[r²SCAN] Y₄MgGa₁₂ (#229): mean Bader basin volume (Y) = 16.2 Å³, mean Bader basin volume (Mg) = 6.5 Å³, mean Bader basin volume (Ga) = 21.5 Å³
[r²SCAN] LaPd₅Ga₇ (#44): reflectance (450 nm) = 51 %, reflectance (550 nm) = 55 %, reflectance (633 nm) = 60 %, reflectance (650 nm) = 61 %
[r²SCAN] Hf₂Fe₂Ir₂ZnAl (#115): net magnetic moment = 0.00 μB/atom
[r2SCAN+rVV10 shifted to the HSE06 gap] C₁₃H₁₃FO₄S (#2): onset of direct absorption at 1 per μm = 4.53 eV, calculated onset above band gap = 0.08 eV, onset of direct absorption at 10 per μm = 4.79 eV, direct absorption at 589 nm = 0.00 per μm, efficiency of an ideal solar cell 0.5 μm thick by direct absorption = 0.0 %
[r²SCAN] Li₂Tl (#63): states at Fermi level with spin-orbit coupling = 0.26 per eV per atom
[r²SCAN] ordered Hf₀.₅Zr₀.₅Nb₂ (#216): nearest neighbours (Nb–Nb) = 2.77 Å, nearest neighbours (Hf–Nb) = 3.24 Å, nearest neighbours (Zr–Nb) = 3.24 Å
[r²SCAN] Zr₂FeIr (#225): plasma frequency = 4.06 eV, rms Fermi velocity = 5.01 ×10⁵ m/s, resistivity times mean free path = 15.6 ×10⁻¹⁶ Ω m², spin polarisation of current = 66 %
[r²SCAN] Mg₂NbRh₃ (#123): plasma frequency = 2.89 eV, rms Fermi velocity = 3.94 ×10⁵ m/s, resistivity times mean free path = 25.5 ×10⁻¹⁶ Ω m², lowest plasma frequency = 2.87 eV, highest plasma frequency = 2.92 eV, resistivity times mean free path along best axis = 24.9 ×10⁻¹⁶ Ω m²
[r2SCAN+rVV10] Tl₃MnAl₂Te₆ (#12): resistivity times mean free path along worst axis = 55.6 ×10⁻¹⁶ Ω m², spin polarisation of current = 32 %
[r²SCAN] Ti₂MoIn (#123): shear modulus = 62.0 GPa, Young's modulus = 162 GPa, Poisson ratio = 0.30, density = 7.32 g/cm³, hydrostatic bulk modulus = 135 GPa, universal anisotropy index = 0.10
[HSE] RbAu(SeO₄)₂ (#12): calculated band gap = 3.19 eV
[r²SCAN] ScMgZr₂ (#99) (remark: metallic, and in good metals electrons carry most of the heat): electronic thermal conductivity by Wiedemann Franz at 300 K = 6.7 W/(m K), bulk over shear modulus = 2.30, longitudinal sound speed = 4.85 km/s, transverse sound speed = 2.54 km/s, mean sound speed = 2.85 km/s, Debye temperature = 296 K, minimum lattice thermal conductivity = 0.68 W/(m K)
[r2SCAN+U] Tl₂NiCo₃F₁₂ (#12): nearest neighbours (Co–F) = 1.87 Å, nearest neighbours (Ni–F) = 1.98 Å, nearest neighbours (Tl–F) = 2.73 Å
[r2SCAN+rVV10] NbHBr₆ (#2): electron mass (at 7° from a) = 1.4 m_e, electron mass (at 23° from the normal to the ac plane) = 2.4 m_e, electron mass (at 6° from the normal to the ab plane) = 8.8 m_e
[r2SCAN+rVV10] C₈H₈Cl₂N₄Zn (#68): mean Bader charge (Zn) = 1.27 e, mean Bader charge (C) = 0.56 e, mean Bader charge (N) = -1.32 e, mean Bader charge (H) = 0.13 e, mean Bader charge (Cl) = -0.74 e
[r2SCAN + spin-orbit coupling] Rb₃Pb₂PaS₆ (#12): valence spin splitting = 0.00 meV, valence spin splitting coefficient α = 0.00 eV Å, conduction spin splitting = 0.00 meV, conduction spin splitting coefficient α = 0.00 eV Å
[r²SCAN] BaPd₂Ag₃ (#191): interband ε2 (0.5 eV) = 9.9, interband ε2 (0.75 eV) = 15, interband ε2 (1 eV) = 33, interband ε2 (1.25 eV) = 23, interband ε2 (1.5 eV) = 17, interband ε2 (2 eV) = 9.5
[r²SCAN] YbPtSn (#189): field gradient Vzz (Sn) = 6.17 ×10²¹ V/m², field gradient's asymmetry (Sn) = 0.78
[r²SCAN] Bi3ScCr2O12 (C2/c): distance to the next valence band = 0.00 eV
[r²SCAN] Sr₃Ga₄Al₂ (#12): mean Bader charge (Sr) = 1.32 e, mean Bader charge (Ga) = -1.26 e, mean Bader charge (Al) = 0.53 e
[r2SCAN+rVV10] ScH₂Cl₃ (#194): hole mass (in the ab plane) = 2.1 m_e, hole mass (along c) = 3.4 m_e
[r²SCAN] BiF₄ (#141): bulk modulus = 54 GPa
[r²SCAN] MnFe₅ (#65): interband ε2 (0.5 eV) = 52, interband ε2 (0.75 eV) = 38, interband ε2 (1 eV) = 21, interband ε2 (1.25 eV) = 16, interband ε2 (1.5 eV) = 14, interband ε2 (2 eV) = 15
[r²SCAN] Ba₂SnS₄ (#33): r2SCAN gap without the coupling = 2.91 eV
[r²SCAN] La2AgAl (P4/mmm): plasma frequency = 3.57 eV, rms Fermi velocity = 4.04 ×10⁵ m/s, resistivity times mean free path = 18.5 ×10⁻¹⁶ Ω m², lowest plasma frequency = 3.31 eV, highest plasma frequency = 3.70 eV, resistivity times mean free path along best axis = 16.2 ×10⁻¹⁶ Ω m²
[r2SCAN+rVV10] KBaHgBi (#216): mean electron effective mass = 0.20 m_e
[r²SCAN] HfTiMoRh (P4mm): elastic constant (C11) = 245 GPa, elastic constant (C12) = 188 GPa, elastic constant (C13) = 123 GPa, elastic constant (C33) = 314 GPa, elastic constant (C44) = 61.3 GPa, elastic constant (C66) = 66.2 GPa
[r²SCAN] Y₂CS (#160): electron mass (in the ab plane) = 0.27 m_e, electron mass (along c) = 0.56 m_e
[r²SCAN] CsKCaF4 (I4mm): energy above hull = 46 meV/atom, cohesive energy = 4.48 eV/atom, density = 3.42 g/cm³
[r2SCAN+rVV10] Ca6Sb3O2 (I4/mmm): field gradient Vzz (O) = -0.83 ×10²¹ V/m², field gradient's asymmetry (O) = 0.00, quadrupole coupling size (O) = 0.516 MHz, highest NQR line (O) = 0.155 MHz
[r²SCAN] ScRhPtAu (#47): mean Bader basin volume (Sc) = 9.5 Å³, mean Bader basin volume (Rh) = 16.8 Å³, mean Bader basin volume (Pt) = 19.2 Å³, mean Bader basin volume (Au) = 18.5 Å³
[r²SCAN] Y₂IrGe₂ (#12): elastic constant (C46) = 13.3 GPa